Simulation summary

According to DFT (PBEsol), the band of the antisymmetric deformation of CH3 bonded to N (8 modes per cell) at the reacting site after the step O-SiMe3* + SiH(NMe2)3 → O-SiH(NMe2)2* + SiMe3(NMe2) (earlier: SiMe3(NMe2) binds at O-H and loses NMe2 as HNMe2) on α-cristobalite SiO2(101) with 4.9 single silanols per nm² (1.6 nm² cell) (remark: such values missed their lab check in r2SCAN+rVV10; the product may have lower forms) has an intensity-weighted mean harmonic frequency of 1428 cm^-1.